Simulation summary

Compound & Space group & Functional & Remark & Energy of mixing from In3Al3As4Sb2 and Ga3Al3As4Sb2 in the Cm structure [meV/atom] \\
\hline
In2GaAl3As4Sb2 & Cm & HSE & doubtful: it includes the strain energy of another functional's geometry & 21.38 \\